Computed values

LiSe2 (P2_1/c, #14) by HSE06 hybrid DFT -> mean distance from the Se site to its first shell of neighbours 2.263 Å
SnWMoSe6 (Cm, #8) by r²SCAN+rVV10 -> mean distance from the Se site to its first shell of neighbours 2.600 Å
BaSrSc2Se6 (Cm, #8) by r2SCAN meta-GGA -> mean distance from the Se site to its first shell of neighbours 2.836 Å